O4TiV (Pc, #7) by r2SCAN+U+rVV10 → magnetization M 0.2 Bohr magnetons per atom
2H-copper scandium oxide (P63/mmc, #194) by GGA-PBEsol → magnetization M 0.0 Bohr magnetons per atom
Y3BiS6 (P21/m) by r2SCAN+rVV10 → magnetization M 0.0 Bohr magnetons per atom
CaCuSe3Y (Cmcm, #63) by r²SCAN → magnetization M 0.0 Bohr magnetons per atom
Ru2Sc7Te2 (Imm2, #44) by r²SCAN (remark: the magnetic order is undecided) → magnetization M 0.1 Bohr magnetons per atom
Mn2Al2Ge (C2/m) by r²SCAN → magnetization M 0.0 Bohr magnetons per atom
Dy5GeSe4 (I4/m, #87) by r2SCAN+rVV10 (remark: 4f moments left out) → magnetization M 0.0 Bohr magnetons per atom
GeLa27Pt17 (P1, #1) by r²SCAN (remark: the magnetic order is undecided) → magnetization M 0.0 Bohr magnetons per atom
Sr3Ni2Ga9 (Immm) by r2SCAN+rVV10 → magnetization M 0.0 Bohr magnetons per atom
Y2CoAl4Ge2 (I4/mmm) by r²SCAN → magnetization M 0.0 Bohr magnetons per atom
Mn4Co11Ge5 (I4/m) by r²SCAN → magnetization M 1.4 Bohr magnetons per atom
Mg2O8Ti3 (P63mc, #186) by r2SCAN+rVV10 → magnetization M 0.0 Bohr magnetons per atom
zinc diazide (Zn(N3)2) (C2, #5) by HSE → magnetization M 0.0 Bohr magnetons per atom
AsKMgO4 (P21, #4) by r²SCAN → magnetization M 0.0 Bohr magnetons per atom
La3Pd5Si (Imma, #74) by r²SCAN → magnetization M 0.0 Bohr magnetons per atom
CsDyHgTe3 (Cmcm) by r2SCAN+rVV10 (remark: 4f moments left out) → magnetization M 0.0 Bohr magnetons per atom